DFT results

SCAN run on ordered SnSb0.5As0.5 (P4/mmm, no. 123) (remark: doubtful: it includes the strain energy of another functional's geometry) finished: energy of mixing ΔE_mix (reference states: SnAs and SnSb, both in space group Fm-3m) = 41.47 meV/atom